First-principles data

According to r²SCAN, an In atom (neighbours O at 2.08, 2.09, 2.15 and 2.32 Å; nearest metal Zn at 3.01 Å; 2.03 Å from the defect) with the most spin in its sphere at an O vacancy (charge +1; the missing O was bonded to 4 In; nearest metals In at 2.0 Å, In at 2.4 Å, In at 2.6 Å, In at 2.6 Å and Zn at 3.3 Å) in amorphous InGaZnO_x (In/Ga/Zn molar ratio 5/1/3) (remark: not checked against measurements; a learned potential made the glass; it may ionize in a larger cell; this method's Ga and In couplings were 30 to 70% too small in two measured radicals; the isotropic part lacks core polarization) has an A_iso(¹¹⁵In) of 3608 MHz, a ¹¹⁵In hyperfine coupling tensor principal component (smallest in magnitude) of 3533 MHz, a middle eigenvalue of the In-115 hyperfine matrix (ordered by magnitude) of 3534 MHz and a ¹¹⁵In hyperfine interaction along the principal axis of strongest coupling of 3756 MHz.

At the rev-vdW-DF2//r2SCAN+rVV10 level, the reaction O-AlMeCl* + H2O + H2O → O-AlCl(OH)* + CH4 + H2O (co-reactant's ligand exchange; following O-H* + AlMe2Cl → O-AlMeCl* + CH4; the grafted Al is bonded to one O and one OH of the surface) on α-cristobalite SiO₂(101) with 4.9 single Si-OH groups per nm² (surface supercell of 1.63 nm²) (remark: r2SCAN+rVV10 missed its lab check on barriers) shows a forward reaction barrier from the adsorbed state of 1.00 eV, a transition-state energy relative to the separated reactants of -0.60 eV, a backward barrier from the adsorbed products of 1.70 eV and an overall energy barrier including desorption (largest rise from any state to a later one) of 1.61 eV.

According to HSE, the complex formed by platinum on a lattice site and interstitial fluorine in diamond cubic silicon (charge 0, spin 1/2, about Cs symmetry, nucleus: Si with 3 Si at 2.34 to 2.36 Å and 1 Pt at 2.35 Å, 2.35 Å from the atom with the most spin, mean of 2 alike) (remark: sensitive to the k-mesh; rough, as it's sensitive to the k-mesh; the isotropic part lacks core polarization) has a ²⁹Si principal hyperfine coupling constant (smallest in magnitude) of -75.0 MHz, an intermediate-magnitude principal value of the ²⁹Si hyperfine tensor of -76.6 MHz and a ²⁹Si A-tensor eigenvalue of greatest magnitude of -128 MHz.

At the r2SCAN with semicore states level, an O atom (bonded to 2 In, 1 Ga and 1 Zn at 1.90 to 2.22 Å) in a-InGaZnO₄ at a low density of 4.75 g/cm³ (sample 5, generated by quenching, no defect introduced) (remark: such values missed their lab check; a learned potential made the glass) shows a ¹⁷O quadrupolar coupling constant C_Q of -1.81 MHz.

According to r2SCAN+rVV10, a ferroelectric o-phase (Pca21) Hf₀.₅Zr₀.₅O₂ (001) layer between two grounded W (110) contacts (8 cation planes thick, ordered alloy, bcc W strained to fit the film, abrupt single-domain model, polarization counted from cubic fluorite, with 1 O added for each outermost cation at its top interface, polarized toward the top interface, planes counted from the interface that the polarization points away from) (remark: not checked against measurements) has a LDOS at EF (cation plane 7) of 0.0029 per eV per cation and a LDOS at EF (cation plane 8) of 0.055 per eV per cation.

At the r2SCAN+rVV10 level, Si2H6 adsorbed on bare Rh(111) (coverage 1.01 per nm², reacted: split into Si2H2 (on Rh) and 4 × H (on Rh), 4 Si-H bonds opened) shows a nonlocal dispersion contribution to the adsorption energy of -0.58 eV.

According to LDA, (La, Sc) co-substituted perovskite CaTiO₃ (2 La on Ca sites and 2 Sc on Ti sites per 8 formula units) (one special quasirandom structure, stress-free geometry, space group P1, pseudocubic a ≤ b ≤ c, mechanically clamped single domain at 0 K) (remark: the same calculation in r2SCAN+rVV10 missed its lab check; the perovskite cell's tilts and polarity may come from its cation order; a very soft mode makes the permittivity uncertain along one axis; functionals disagree on how polar it is; the cell is polar, so this may be a frozen ferroelectric's response; r2SCAN+rVV10 overestimates undoped CaTiO3's permittivity) has an average static dielectric constant of 270, a static dielectric tensor component εaa of 630, a static dielectric constant along b of 66.0 and a c-axis static dielectric constant of 113.

According to r²SCAN, fluorine substituting for oxygen in beta-gallium(III) oxide (charge +1, on the O site with 3 Ga at 1.84 to 1.94 Å, atom: Ga with 3 O at 1.80 to 1.82 Å and 1 F at 1.93 Å, 1.9 Å from the defect) has a Ga Bader charge q (ground state) of 1.94 e and a change in Ga Bader charge relative to the perfect crystal of 0.03 e.

At the a mean-field microkinetic model on r2SCAN+rVV10//rev-vdW-DF2 (worse than guessing on published processes) level, two-step thermal ALD of Ru on Ru(101̄5), with a Ru(C5H4Et)2 dose followed by an O₃ dose (doses: 10 Pa for 2 s then 100 Pa for 10 s, with 5 s purges) (remark: this model missed its lab check; every site acts as a step edge in the model; the precursor already loosens a ligand as it lands; the model has no sink for the precursor's carbon, so any that stays limits growth; saturation is unsure, as dense layers rebuild the surface) shows an ALD window lower temperature limit, 50–400 °C scan of 200 °C.

According to transition-state theory on ωB97M-V//r2SCAN+rVV10, the reaction SnCl4(g) + H* → SnCl3* + HCl(g) (exchange with a surface group; the two bonds swap partners) at a surface Ge atom next to Ge on hydrogen-terminated Si(001)-2×1 surface (surface supercell of 2.36 nm²) (remark: not checked against measurements; other bonds change too) has a log10 of the reaction rate per free site in s⁻¹ from the gas at 1 Torr and 400 °C of -4.6, a log10 of the reaction rate per free site in s⁻¹ from the gas at 1 Torr and 600 °C of -3.0, a log10 of the reaction rate per free site in s⁻¹ from the gas at 1 Torr and 800 °C of -1.9, a log10 of the reaction rate per free site in s⁻¹ from the gas at 1 Torr and 1000 °C of -1.2, a log₁₀ of the first-order rate constant for reaction from the adsorbed state, in s⁻¹, at 400 °C of 3.5 and a log₁₀ of the first-order rate constant for reaction from the adsorbed state, in s⁻¹, at 600 °C of 5.7.

According to HISS, interstitial titanium in beta-silicon nitride (spin state with total moment 2 μB for defect charge 0 and 1 μB for defect charge -1, metastable form of the defect at charge 0) (remark: one charge is never the lowest (negative U); the carrier changes its orbital on the way; such barriers missed their lab check, and real ones can be far lower) has a ΔEb for e⁻ capture (Marcus), initial charge state 0 of 0.46 eV.

According to r2SCAN with HSE06 band edges, Ir on Zr's site in ZrO2 (Pca21) (remark: a further charge may be stable) has a lowest stable net charge of -3 e.

At the r²SCAN level, an In atom (bonded to 5 O; 3.06 Å from the defect) at interstitial H (charge +1; as a hydroxyl; nearest metals In at 2.9 Å, In at 2.9 Å, In at 2.9 Å, In at 3.1 Å and In at 3.1 Å) in amorphous form of In₂O₃ (remark: such values missed their lab check, which had only other elements; a learned potential made the glass) shows a ¹¹⁵In nuclear quadrupole coupling constant (C_Q) of -172 MHz and a quadrupolar asymmetry of 0.88.

According to r2SCAN+rVV10, the band of the O-H stretch of OH bonded to two Al (the higher in wavenumber of 2 such; 3 modes per cell) at the reacting site before the step O-H* + SiMe3(NMe2) → O-SiMe3* + HNMe2 on surface-hydroxylated α-Al₂O₃(0001) with bridge-bonded OH at an areal density of 15.3 nm⁻² (simulation cell of 1.4 nm²) has a mean bond length ⟨r⟩ of the stretching bonds of 0.957 angstrom and a Cartesian force constant of the bonded pair projected onto the bond axis of 51.1 eV/Å².

At the RPBE level, Cl replacing Si at the (112)[11̄0] STGB in C11b MoSi₂ (0.82 nm² per solute atom) (remark: not checked against measurements) shows an E_seg,min (from a substitutional site in bulk MoSi₂, negative if bound) of -1.04 eV.

At the ωB97M-V/SMD//B3LYP-D4 with 12 explicit outer waters plus a DLPNO-CCSD(T) correction found without them level, the aqueous equilibrium [Hf(OH)2(H2O)6]²⁺ + C2H5NO2 ⇌ [Hf(C2H5NO2)(OH)2(H2O)3]²⁺ + 3 H2O (ligand, in any protonation state: glycinate) (remark: not checked against measurements, and ωB97M-V/SMD's mean absolute error on binding constants is 1.8 log units) shows a logarithm of the equilibrium constant (log_10 K) at 25 °C of 6.8.

According to r²SCAN, the complex formed by barium substituting for hafnium and nitrogen substituting for oxygen in monoclinic hafnia (charge +2, at a 3-fold site of O, C1 symmetry, atom: the defect's N, with 2 O, 2 Hf and 1 Ba as neighbours) has an on-site IFC along the stiffest principal axis (rest of the lattice fixed) of 43.6 eV/Å², an intermediate principal value of the onsite force-constant tensor Φii (all other atoms clamped) of 24.4 eV/Å² and an on-site force constant along the softest direction (all other atoms fixed) of 5.65 eV/Å².

According to ωB97X-D3(BJ), the reactant complex of the gas-phase reaction HN(CH3)2 + Si(OH)(OSiH3)3 → H2O + Si(OSiH3)3(N(CH3)2) (singlet; second reactant: a molecular model of a lone silanol; surface modeled: silica) has a S − S(separated reactants) at 298 K and 1 bar of -186.9 J/(mol K) and a Hirshfeld group charge Q of the atoms originating from the first reactant of 0.09 e.

According to ωB97M-V/C-PCM//B3LYP-D4, the aqueous reaction Si(OH)2(NH2)2 + H2O → NH3 + Si(OH)3(NH2) (undissociated molecules at 1 mol/L in pure water, no explicit solvent) (remark: checked against only a few measurements) has a ΔG_rxn at 25 °C of -53.0 kJ mol⁻¹.

According to RPBE on rescaled r2SCAN geometries, decohesion at a (110) layer of sulfur atoms substituting for molybdenum in cubic molybdenum (Im3̄m) (S areal density 3.56 nm⁻², i.e. 1 per 4 in-plane primitive cells, uncharged cell, interlayer spacing 2.23 Å at the cut) (remark: not checked against measurements) has a change in rigid work of separation per S atom relative to the pure crystal of -2.07 eV, a critical stress σc for rigid cleavage, estimated at the r²SCAN peak-stress opening of 27.4 GPa and a relative shift of the maximum traction from the pure-crystal value, estimated at the opening of maximum traction in r2SCAN of -22.2 %.

At the ωB97M(2)//PBE0-D3(BJ) level, the gas-phase reaction ZnHCl → Zn + HCl (remark: not checked against measurements) shows a ΔH_rxn at 298 K of 117.0 kJ mol⁻¹.

According to ωB97M-V//ωB97X-D3(BJ), the gas-phase dissociation Hdmpd⁺ → (CH3)2CCHC(CH2)2 + H⁺ (parent molecule: 2,4-dimethyl-1,3-pentadiene) (remark: not checked against measurements) has a dissociation energy D_0 of 9.39 eV.

At the ωB97X-D3(BJ) level, the transition state for the gas-phase ligand-exchange reaction BCl₃ + BH₃ → BHCl₂ + BH₂Cl (step 2 of the 2-step path with 2S+1 = 1) shows a r_B–Cl (bond cleaved in the reaction) of 2.65 angstrom, a B-Cl MBO (bond broken on reaction) of 0.18, a r_B–H (bond cleaved in the reaction) of 1.64 angstrom, a B-H MBO (bond broken on reaction) of 0.24, a B–H separation for the bond created by the reaction of 1.22 angstrom and a Mayer bond order for the boron–hydrogen bond established in the course of the reaction of 0.73.

At the optB88-vdW//rev-vdW-DF2 level, F loss from adsorbed Mo(NH₂)F to give Mo(NH₂)* and F* on β-Mo₂N(001) with Mo/N termination (remark: the same calculation in rev-vdW-DF2 missed its lab check; the program warned about an electronic state) shows an activation energy from the adsorbed reactant of 1.13 eV.

According to ωB97X-D3(BJ), the oxidative addition MoI₄(g) + NH₃(g) → MoH(NH₂)I₄(g) has an entropy of the singlet transition state relative to the separated reactants at 298 K and 1 bar of -152.0 J/(mol K) and a zero-point energy correction to the activation enthalpy from separated reactants (singlet pathway) of -0.5 kJ mol⁻¹.

According to HSE06 on r2SCAN+rVV10 geometries, lead-doped tetragonal Hf₀.₅Zr₀.₅O₂ (space group P42/nmc) with Pb on 3.12% of its cation sites and compensating vacancies on 1.56% of its O sites (zero pressure, one Zr₁₆Hf₁₅PbO₆₃ SQS) (remark: the same calculation in r2SCAN+rVV10 missed its lab check) has a ΔE relative to the polar Pca2_1 phase of 46.6 meV per formula unit.

At the r2SCAN on rescaled PBEsol geometries level, a freestanding 0.4 nm (110) film of cubic cobalt aluminide (Pm3̄m) (2 ML thick) (remark: not checked against measurements) shows an E − E_bulk per atom at 0 K of 0.833 eV per atom and an energy relative to bulk, normalised to the nominal surface area (T = 0 K) of 2.37 J/m^2.

According to rev-vdW-DF2, the reaction CCCHO* + O* → CCCO* + OH* on Cu(111) has a dTS(C-H), breaking bond of 1.35 angstrom, a forming H-O bond distance at the TS of 1.27 angstrom, an abs(ν_imag) at the TS, rigid slab of 1311 cm^-1, a net charge on the adsorbate at the saddle point (Bader partitioning) of -1.31 e and a ZPE(TS) − ZPE(reactant state) of -0.15 eV.

At the PBE0-D3(BJ) level, the gas-phase reaction WO(NH2)4 → WO(NH2)3 + NH2 (remark: not checked against measurements) shows a bond dissociation enthalpy at 298 K of 281.2 kJ mol⁻¹ and a reaction entropy change at 298 K, 1 bar of 183 J/(mol K).

According to LAK on r2SCAN geometries, an O atom (bonded to 1 In and 2 Ga; to 2 In and 1 Ga without the defect; 3.07 Å from the defect) at interstitial H (charge -1; as a hydroxyl; nearest metals Ga at 2.5 Å, In at 2.7 Å, Ga at 3.2 Å, In at 3.2 Å and Ga at 3.5 Å) in amorphous In-Ga-Zn oxide (In:Ga:Zn = 2:2:1) (remark: such values missed their lab check; a learned potential made the glass; it may ionize in a larger cell; metals trap two of the electrons, and in HSE06 such forms are almost never as stable as charge +1; includes a lasting rearrangement of the glass) has a ¹⁷O quadrupolar coupling constant C_Q of 3.96 MHz.

At the transition-state theory on r2SCAN+rVV10 level, tetrakis(tert-butoxo)hafnium adsorbed on a full inhibitor layer of (dimethylamino)trimethylsilane (bound by SiMe3(NMe2) → SiC5H14N* + ½ H2; 2.0 per nm²) on clean tungsten (110) surface (supercell area of 1.48 nm²) (remark: not checked against measurements; with estimated vibrations) shows a decadic logarithm of the molecular desorption rate constant in s⁻¹ at 150 °C of 12.9.

According to HISS, an O₂ molecule at an interstitial site in amorphous InGaZnO with an In:Ga:Zn ratio of 2:1:2 (at a site beside a void where it rests at charge 0 as a triplet O2 molecule, with O bonded to Zn at 2.35 Å, and O bonded to In at 2.56 Å) (remark: a learned potential made the glass; not checked against measurements, and a related check on crystals missed; one site in one model) has an effective Hubbard correlation energy U of the defect of 0.15 eV.